First-principles data

Crystal; Symmetry; Case; Theory; DOS near EF (about ±0.4 eV) [states/eV per atom]
Zr₂PtPdGa₂; P6̄m2, #187; neutral vacant gallium site (next to 3 Pt), supercell of 36 atoms; r²SCAN; 0.658